The chlorine interstitial complexed with substitutional carbon in elemental silicon (Si) (net spin 1 μB at charge 0 and 0 μB at charge -1, in a metastable form at charge -1) was studied in DD-r2SCAN (remark: one charge would lose its carrier to a band; such values missed their lab check), where its energy released on relaxing charge state 0 from the equilibrium geometry of charge state -1 to its own equals 0.13 eV, its electron–phonon coupling strength (Huang–Rhys factor) in charge state 0, from the geometry of charge state -1 equals 4.6, its effective phonon energy ħΩ in charge state 0, along the 0/-1 configuration coordinate equals 29 meV, its energy released on relaxing charge state -1 from the equilibrium geometry of charge state 0 to its own equals 0.08 eV, its electron–phonon coupling strength (Huang–Rhys factor) in charge state -1, from the geometry of charge state 0 equals 2.9 and its effective phonon energy ħΩ in charge state -1, along the 0/-1 configuration coordinate equals 27 meV. Within DFT-r2SCAN, the sodium interstitial complexed with a substitutional germanium impurity at the silicon site in α-quartz silicon(IV) oxide (net spin 1 μB at charge 0 and 0 μB at charge -1, in a metastable form at charge 0) (remark: it has rearranged away from the named sites; one charge is never the lowest (negative U); such values missed their lab check) is found to have an energy released on relaxing charge state 0 from the equilibrium geometry of charge state -1 to its own of 1.25 eV, an electron–phonon coupling strength (Huang–Rhys factor) in charge state 0, from the geometry of charge state -1 of 33, an effective phonon energy ħΩ in charge state 0, along the 0/-1 configuration coordinate of 31 meV, an energy released on relaxing charge state -1 from the equilibrium geometry of charge state 0 to its own of 1.36 eV, an electron–phonon coupling strength (Huang–Rhys factor) in charge state -1, from the geometry of charge state 0 of 35 and an effective phonon energy ħΩ in charge state -1, along the 0/-1 configuration coordinate of 31 meV.